DFT results

When AsCsK$_2$O$_4$ in I$\bar{4}$2m (at 2.5 gigapascals) is calculated with LDA, the volume is 17.8 Å³ per atom.

When YZrF6 in Fm-3m (+1.5% uniaxial strain along [110]) is calculated with r²SCAN+rVV10, the volume is 19.5 Å³ per atom.

We ran MACE-MPA-0 (machine-learned potential) on Ag$_3$S$_4$Ti in P$\bar{4}$3m and found that its volume is 28.2 Å³ per atom.

When Fr2K2BrCl3 in Pm is calculated with r2SCAN, the volume is 39.3 Å³ per atom.

We ran r²SCAN+D4+SOC on ordered Ba$_{0.5}$Sr$_{0.5}$AuP in P$\bar{3}$m1 and found that its volume is 24.0 Å³ per atom.

When ordered Hf$_{0.5}$Zr$_{0.5}$PtSe$_2$Te$_2$ in Cm is calculated with r²SCAN+D3(BJ), the volume is 25.8 Å³ per atom.

When InAl3PSb3 in R3m is calculated with r2SCAN, the volume is 28.5 Å³ per atom.

When Hg3Be5S5Se3 in P3m1 is calculated with PBEsol, the volume is 18.9 Å³ per atom.